DFT results

r²SCAN gives beryllium replacing gallium at the prismatic stacking fault on the (11-20) plane in GaN (gallium mononitride) (P63mc, no. 186) (R = 1/2[1-101], q = -1) a beryllium Bader net charge at the nearest site to the fault plane of 1.73 e, a distance between beryllium and its closest atom, for Be on the site nearest the fault plane of 1.785 Å, a QTAIM charge of Be at a site remote from the fault of 1.74 e and a shortest bond length of Be in the bulk-like region away from the fault of 1.827 Å.
r²SCAN gives a F_O center in alpha-beryllium monoxide (charge +1, atom: Be with 3 O at 1.59 to 1.60 Å and 1 F at 1.80 Å, 1.8 Å from the defect) a net Bader charge on Be in the ground state of 1.72 e and a change in Be Bader charge relative to the perfect crystal of 0.00 e.
r²SCAN (VASP) predicts that Be on Ga's site at the antiphase boundary on (110) in GaAs (F-43m) (after sliding sideways from the ideal structure, charge -1) has a beryllium Bader net charge at the nearest site to the fault plane of 1.5 e, a minimum Be–As separation for the site nearest the fault plane of 2.268 Å, a distance of the Be atom from its nominal position when occupying the site nearest the fault plane of 0.14 Å, a QTAIM charge of Be at a site remote from the fault of 1.5 e, a minimum Be–As distance far from the fault plane of 2.288 Å and an off-center displacement of Be far from the fault of 0.01 Å.
r²SCAN predicts that Be_Ru at the unstable stacking fault along the 1/3[1-100] slip path on (0001) in Ru (elemental ruthenium) (P63/mmc, no. 194) has a beryllium Bader net charge at the nearest site to the fault plane of 1.37 e, a distance between beryllium and its closest atom, for Be on the site nearest the fault plane of 2.589 Å, a QTAIM charge of Be at a site remote from the fault of 1.42 e, a shortest bond length of Be in the bulk-like region away from the fault of 2.625 Å and a ΔV_rel at a site remote from the fault plane of -3.0 Å3.
r²SCAN gives Be on Nb's site at the coherent twin boundary on (112) in Nb (Im-3m) (after sliding sideways from the ideal structure) a beryllium Bader net charge at the nearest site to the fault plane of -0.08 e, a distance between beryllium and its closest atom, for Be on the site nearest the fault plane of 2.746 Å, a QTAIM charge of Be at a site remote from the fault of -0.12 e, a shortest bond length of Be in the bulk-like region away from the fault of 2.793 Å and a ΔV_rel at a site remote from the fault plane of -7.4 Å3.
r²SCAN predicts that cleavage through a sheet of Be on Cu sites in the (111) plane of Cu (Fm-3m) (4.52 Be per nm² or 1 per 4 primitive cells of the plane, neutral cell, cut between atomic planes 2.06 Å apart, with Be on the relaxed surface after cleaving) has a Bader charge on Be of 1.07 e, a minimum Be-Cu distance of 2.351 Å and a height of beryllium relative to the outermost substrate atom of -0.15 Å.
r²SCAN (VASP) predicts that Be substituting for Al at an intrinsic stacking fault (ISF) on (111) in AlP (aluminum monophosphide) (F-43m, no. 216) (in the q = -1 charge state) has a beryllium Bader net charge at the nearest site to the fault plane of 1.6 e, a minimum Be–P separation for the site nearest the fault plane of 2.234 Å, a distance of the Be atom from its nominal position when occupying the site nearest the fault plane of 0.01 Å, a QTAIM charge of Be at a site remote from the fault of 1.6 e, a minimum Be–P distance far from the fault plane of 2.232 Å and an off-center displacement of Be far from the fault of 0.00 Å.
r²SCAN predicts that Be interstitial in a-Si3N4 (charge: 0, configurational average over supercells) (remark: a learned potential made the glass) has a Bader charge of Be at the migration saddle point of 1.71 e, a M_tot at the migration TS of 0 μ_B, a first-neighbor distance of Be at the saddle point for migration of 1.62 Å and a distortion energy of the amorphous matrix at the saddle point for migration of 5.22 eV.